Computed values

With r2SCAN ΔSCF on r2SCAN+rVV10 geometries, we obtain for a surface Zr atom (bonded to 6 O, and to N of the adsorbate; 1.5 Å below the adsorbate-free surface's top heavy atom) beside intact adsorbed pyridine on hydroxylated monoclinic ZrO2(-111), with 4.5 bridging OH per nm² (coverage 0.75 per nm²) (remark: its lab check passed, but had no case like this; its calibration, in a metal, may not carry over; less sure for a transition metal in a compound) a Zr 3d5/2 core ionization energy (relative to the vacuum level of the surface with no adsorbate, calibrated using one experimental peak) of 185.89 eV.